DFT results

LDA on r²SCAN+rVV10 geometries gives a vacuum-separated ZrO2 (-111) slab containing 6 cation layers and constructed from the monoclinic structure (space group P21/c) (bare, doped with 1 Ge for Zr per 44 Å² cell, dopants in the outermost cation layer) (remark: not checked against measurements) a solution energy E_sol of Ge from rutile-type GeO2, with release of monoclinic ZrO2 of 0.573 eV per Ge and a change in vacuum-level offset upon doping (face nearer the dopants minus far face) of -0.11 eV.